First-principles data

intermetallic PtCuAu₂ (space group R3m, #160); DFT (r2SCAN); states at the Fermi level per eV per atom of its element (Pt 5d): 0.62; states at the Fermi level per eV per atom of its element (Cu 3d): 0.13; states at the Fermi level per eV per atom of its element (Au 5d): 0.084
intermetallic Ba₄IrAg₂ (space group C2/m, #12); DFT (r2SCAN); states at the Fermi level per eV per atom of its element (Ba 5d): 0.50; states at the Fermi level per eV per atom of its element (Ir 5d): 0.14; states at the Fermi level per eV per atom of its element (Ag 4d): 0.019
ScMg8 (space group I4/mmm); DFT (r2SCAN); states at the Fermi level per eV per atom of its element (Sc 3d): 1.45
NbSrTeO₆ (space group P3̄1c, #163); DFT (r2SCAN); states at the Fermi level per eV per atom of its element (Sr 4d): 0.052; states at the Fermi level per eV per atom of its element (Nb 4d): 0.86; states at the Fermi level per eV per atom of its element (Te 5s): 0.87; states at the Fermi level per eV per atom of its element (Te 5p): 0.027; states at the Fermi level per eV per atom of its element (O 2p): 0.24
Sr2In4Ga3Al (space group P-4m2); DFT (r2SCAN); states at the Fermi level per eV per atom of its element (Sr 4d): 0.14; states at the Fermi level per eV per atom of its element (In 5s): 0.051; states at the Fermi level per eV per atom of its element (In 5p): 0.15; states at the Fermi level per eV per atom of its element (Ga 4s): 0.033; states at the Fermi level per eV per atom of its element (Ga 4p): 0.17; states at the Fermi level per eV per atom of its element (Al 3p): 0.12
Mo2Ni5Ir2 (space group P-1); DFT (r2SCAN); states at the Fermi level per eV per atom of its element (Mo 4d): 0.77; states at the Fermi level per eV per atom of its element (Ni 3d): 0.80; states at the Fermi level per eV per atom of its element (Ir 5d): 0.71
intermetallic PaIrAl₅ (space group P4/mmm, #123); DFT (r2SCAN); states at the Fermi level per eV per atom of its element (Pa 6d): 0.33; states at the Fermi level per eV per atom of its element (Pa 5f): 2.40; states at the Fermi level per eV per atom of its element (Ir 5d): 0.19; states at the Fermi level per eV per atom of its element (Al 3p): 0.26
Pd2Cu3 (space group P4/mmm); DFT (r2SCAN); states at the Fermi level per eV per atom of its element (Pd 4d): 0.23; states at the Fermi level per eV per atom of its element (Cu 3d): 0.14
tetragonal Ni₂BaAs₂; DFT (r2SCAN); states at the Fermi level per eV per atom of its element (Ba 5d): 0.53; states at the Fermi level per eV per atom of its element (Ni 3d): 0.82; states at the Fermi level per eV per atom of its element (As 4s): 0.030; states at the Fermi level per eV per atom of its element (As 4p): 0.54
intermetallic Y₅Co₃ (space group I4/mcm, #140); DFT (r2SCAN); states at the Fermi level per eV per atom of its element (Y 4d): 0.53; states at the Fermi level per eV per atom of its element (Co 3d): 0.50
intermetallic CaNi₅ (space group Imma, #74); DFT (r2SCAN); states at the Fermi level per eV per atom of its element (Ca 3d): 0.16; states at the Fermi level per eV per atom of its element (Ni 3d): 0.88
silver rhodium sulfide AgRh₂S₄ (space group Fd3̄m, #227); DFT (r2SCAN); states at the Fermi level per eV per atom of its element (Ag 4d): 0.55; states at the Fermi level per eV per atom of its element (Rh 4d): 0.83; states at the Fermi level per eV per atom of its element (S 3p): 0.93
Sc₄C₂TeSe (space group P6̄m2, #187); DFT (r2SCAN); states at the Fermi level per eV per atom of its element (Sc 3d): 0.28; states at the Fermi level per eV per atom of its element (C 2p): 0.028; states at the Fermi level per eV per atom of its element (Te 5s): 0.002; states at the Fermi level per eV per atom of its element (Te 5p): 0.26; states at the Fermi level per eV per atom of its element (Se 4p): 0.023
barium calcium tantalum oxide Ba₄CaTa₃O₁₂ (space group Im3̄m, #229); DFT (r2SCAN); states at the Fermi level per eV per atom of its element (Ba 5d): 0.075; states at the Fermi level per eV per atom of its element (Ca 3d): 0.19; states at the Fermi level per eV per atom of its element (Ta 5d): 1.36; states at the Fermi level per eV per atom of its element (O 2p): 0.064
SrRhPdSn2 (space group P4/nmm); DFT (r2SCAN); states at the Fermi level per eV per atom of its element (Sr 4d): 0.49; states at the Fermi level per eV per atom of its element (Rh 4d): 0.54; states at the Fermi level per eV per atom of its element (Pd 4d): 0.25; states at the Fermi level per eV per atom of its element (Sn 5s): 0.056; states at the Fermi level per eV per atom of its element (Sn 5p): 0.53
intermetallic Sr₄Au₃In (space group Pmm2, #25); DFT (r2SCAN); states at the Fermi level per eV per atom of its element (Sr 4d): 0.62; states at the Fermi level per eV per atom of its element (Au 5d): 0.038; states at the Fermi level per eV per atom of its element (In 5s): 0.023; states at the Fermi level per eV per atom of its element (In 5p): 1.01
hafnium gold carbide Hf₄AuC₃ (space group P6₃/mmc, #194); DFT (r2SCAN); states at the Fermi level per eV per atom of its element (Hf 5d): 0.57; states at the Fermi level per eV per atom of its element (Au 5d): 0.13; states at the Fermi level per eV per atom of its element (C 2p): 0.14
intermetallic Mg₆Ir₂Zn (space group P4₂/mnm, #136); DFT (r2SCAN); states at the Fermi level per eV per atom of its element (Ir 5d): 0.39; states at the Fermi level per eV per atom of its element (Zn 3d): 0.003
intermetallic NdPdZn (space group P6̄2m, #189); DFT (r2SCAN); states at the Fermi level per eV per atom of its element (Nd 5d): 1.03; states at the Fermi level per eV per atom of its element (Pd 4d): 0.15; states at the Fermi level per eV per atom of its element (Zn 3d): 0.007
intermetallic Ti₂Ta₃Rh (space group C2/m, #12); DFT (r2SCAN); states at the Fermi level per eV per atom of its element (Ti 3d): 1.00; states at the Fermi level per eV per atom of its element (Ta 5d): 0.82; states at the Fermi level per eV per atom of its element (Rh 4d): 0.32
intermetallic Mg₅Pd₆Zn (space group Immm, #71); DFT (r2SCAN); states at the Fermi level per eV per atom of its element (Pd 4d): 0.23; states at the Fermi level per eV per atom of its element (Zn 3d): 0.006
scandium iron germanide ScFe₄Ge₆ (space group Fmm2, #42); DFT (r2SCAN); states at the Fermi level per eV per atom of its element (Sc 3d): 0.075; states at the Fermi level per eV per atom of its element (Fe 3d): 0.24; states at the Fermi level per eV per atom of its element (Ge 4s): 0.003; states at the Fermi level per eV per atom of its element (Ge 4p): 0.029
Zr₂CP (space group P6₃/mmc, #194); DFT (r2SCAN); states at the Fermi level per eV per atom of its element (Zr 4d): 0.66; states at the Fermi level per eV per atom of its element (C 2p): 0.11; states at the Fermi level per eV per atom of its element (P 3p): 0.19
intermetallic Y₈In₂Ga (space group C2/m, #12); DFT (r2SCAN); states at the Fermi level per eV per atom of its element (Y 4d): 1.00; states at the Fermi level per eV per atom of its element (In 5s): 0.015; states at the Fermi level per eV per atom of its element (In 5p): 0.25; states at the Fermi level per eV per atom of its element (Ga 4s): 0.016; states at the Fermi level per eV per atom of its element (Ga 4p): 0.37
GaSi₂Te₆ (space group C2/c, #15); r²SCAN+rVV10; states at the Fermi level per eV per atom of its element (Ga 4s): 0.017; states at the Fermi level per eV per atom of its element (Ga 4p): 0.041; states at the Fermi level per eV per atom of its element (Si 3p): 0.043; states at the Fermi level per eV per atom of its element (Te 5s): 0.010; states at the Fermi level per eV per atom of its element (Te 5p): 0.61
intermetallic Sc₄IrAl₃ (space group Pmmm, #47); DFT (r2SCAN); states at the Fermi level per eV per atom of its element (Sc 3d): 0.33; states at the Fermi level per eV per atom of its element (Ir 5d): 0.33; states at the Fermi level per eV per atom of its element (Al 3p): 0.12
platinum silver boride Pt₃AgB (space group R3̄m, #166); DFT (r2SCAN); states at the Fermi level per eV per atom of its element (Pt 5d): 0.43; states at the Fermi level per eV per atom of its element (Ag 4d): 0.11; states at the Fermi level per eV per atom of its element (B 2p): 0.16
intermetallic Y₅Cu₂ (space group C2/c, #15); DFT (r2SCAN); states at the Fermi level per eV per atom of its element (Y 4d): 0.91; states at the Fermi level per eV per atom of its element (Cu 3d): 0.073
hafnium cobalt boride HfCoB₃ (space group Cmcm, #63); DFT (r2SCAN); states at the Fermi level per eV per atom of its element (Hf 5d): 0.15; states at the Fermi level per eV per atom of its element (Co 3d): 0.39; states at the Fermi level per eV per atom of its element (B 2p): 0.050
intermetallic CaY₂Au₃ (space group P4/mmm, #123); DFT (r2SCAN); states at the Fermi level per eV per atom of its element (Ca 3d): 0.42; states at the Fermi level per eV per atom of its element (Y 4d): 0.76; states at the Fermi level per eV per atom of its element (Au 5d): 0.079
barium palladium arsenide BaPdAs₂ (space group Cmcm, #63); DFT (r2SCAN); states at the Fermi level per eV per atom of its element (Ba 5d): 0.16; states at the Fermi level per eV per atom of its element (Pd 4d): 0.24; states at the Fermi level per eV per atom of its element (As 4s): 0.025; states at the Fermi level per eV per atom of its element (As 4p): 0.34
intermetallic Mg₂AgIn (space group I4/mmm, #139); DFT (r2SCAN); states at the Fermi level per eV per atom of its element (Ag 4d): 0.039; states at the Fermi level per eV per atom of its element (In 5s): 0.10; states at the Fermi level per eV per atom of its element (In 5p): 0.52